Simulation summary

RbHgGaF6 in P312 | HSE06 | calculated minimum direct energy gap 5.177 eV